First-principles data

* W4Rh5Zn in P4/mmm, (110) surface, 3.9 Å film: r²SCAN density of states within about 0.2 eV of the Fermi level 0.845 states/eV per atom
* Ge₃Nb₄Ti in I4/mcm, #140, (101) slab, 11.2 Å thick layer: MS1 density of states within about 0.2 eV of the Fermi level 0.631 states/eV per atom